Calculated properties

Co3 Cu3 Pt2 in C222 by DFT (PBEsol) -> bulk modulus 213 GPa
Ta3W13 in Amm2, Nb substituting for Ta (next to 2 Ta and 6 W), 1 in 6 by DFT (PBEsol) -> substitution energy 0.1 eV
Bi1 F6 Mo1 in R-3, neutral Bi_Mo center, 32-site supercell by MS-B86bl -> net spin moment of the cell 9 μB, largest spin moment on one atom 2.590 μB
In2 Se5 in I4/m, neutral Va_Se center (4-fold site), In-rich limit, 28-atom supercell by MACE-MPA-0+D3(BJ) (machine-learned potential) -> formation energy 0.7 eV
Al1 Cu2 In1 Pt2 Ti2 in P-4m2, Hf_Ti center (14-fold site), 1 out of 8 by BEEF-vdW -> substitution energy -0.3 eV
β1-Cu3Al, Au_Cu center (next to 8 Cu), 1 out of 24 by DFT (LDA) -> density of states within about 0.4 eV of the Fermi level 0.272 states/eV per atom
K1 Li2 Lu1 Sb2 in P-3m1 by PET-OMAD-S (machine-learned potential) -> elastic constant C44 14.15 GPa, Poisson's ratio (Hill average) 0.201, longitudinal speed of sound in a polycrystal 3.155 km/s, transverse speed of sound in a polycrystal 1.929 km/s, elastic Debye temperature 213.4 K
Cr2AlC MAX phase, Si_Cr center, 1 out of 16 by SevenNet-l3i5 (machine-learned potential) -> substitution energy 1.4 eV
Al3 Ga2 Mg3 Pd1 in P31m, neutral Va_Al center, 27-site supercell by DFT (r2SCAN) -> mean outward shift of the defect site's first shell of neighbours -0.023 Å, largest shift of a host atom 0.080 Å
Cs5AuO2Se in P4/mmm, Pb substituting for Au, 1 in 4 by DSH -> calculated widest gap near the Fermi level 2.160 eV, calculated gap between filled and empty levels 2.160 eV, net spin moment of the cell 1 μB, largest spin moment on one atom 0.176 μB
Cu2ZnSnS4 in I-4, I substituting for S, 6.25% I by DFT (r2SCAN) -> lattice constant a 5.464 Å, lattice constant c 10.97 Å, mean distance from the doped site to its 4 nearest neighbours 2.829 Å, change in volume per atom 3.232 %
Cd2 S1 Se4 Zn3 in C2, neutral Va_Se center (next to 1 Cd and 3 Zn), 40-atom supercell, elemental reference states by PET-MAD-S 1.6+D3(BJ) (machine-learned potential) -> formation energy 3.7 eV
Ga3 Ge2 Y3 Zn1 in P-62m, (10-10) facet, film 6.1 angstroms in thickness by HISS (remark: doubtful: it includes the strain energy of another functional's geometry) -> surface energy 1.0 J/m2
Ni1 Pd1 Si4 Ti2 in Pm, Zr_Ti center (7-fold site), 1 out of 8 by PET-MAD-S 1.6 (machine-learned potential) -> substitution energy -0.3 eV
Cd5 Mg1 Se4 Te2 in P3m1, P_Se center (site 3 of 4), 1 out of 12 by DFT (r2SCAN) -> lattice constant a 4.389 Å, lattice constant c 21.77 Å, mean distance from the doped site to its 4 nearest neighbours 2.509 Å, change in volume per atom -0.918 %
As2 Ga5 P1 Sb2 in I-4m2, (100) facet, film 6.2 angstroms in thickness by hybrid DFT (HSE06) -> mean distance to the nearest neighbour 2.473 Å, distance between the film's outermost nuclei 4.840 Å, shortest distance between two atoms 2.357 Å
Cu13 Pd2 in P-1, Ag_Pd center, 1 out of 4 by DFT (PBEsol) -> substitution energy 0.7 eV
RhSn in P63/mmc by OFR2 (remark: doubtful: it includes the strain energy of another functional's geometry) -> formation energy -0.5 eV/atom
Au6 In3 Sb2 in P21/c by OFR2 (remark: doubtful: it includes the strain energy of another functional's geometry) -> formation energy -0.1 eV/atom
ZrNi3Zn2 in P-3m1, In substituting for Zn (next to 8 Ni), 25% In by DFT (r2SCAN) (remark: doubtful) -> lattice constant c 10.42 Å
HfNi3Ge2 in P63/mmc by hybrid DFT (HSE06) -> density of states within about 0.4 eV of the Fermi level 0.410 states/eV per atom
Cd6 Se1 Te5 in R3, Cu_Cd center (site 4 of 4), 1 out of 12 by DFT (PBEsol) (remark: doubtful) -> net spin moment of the cell 0.407 μB, largest spin moment on one atom 0.066 μB
Ca1 Ni2 O8 P2 in R-3, Sr_Ca center, 1 out of 4 by hybrid DFT (HSE06) -> calculated widest gap near the Fermi level 5.636 eV, calculated gap between filled and empty levels 5.636 eV, net spin moment of the cell 0.000 μB, largest spin moment on one atom 1.757 μB
Lu6 O12 Ru1 in R-3, neutral F_i center, 38-atom supercell, elemental reference states by hybrid DFT (HSE06) (remark: doubtful: it includes the strain energy of another functional's geometry) -> formation energy -3.0 eV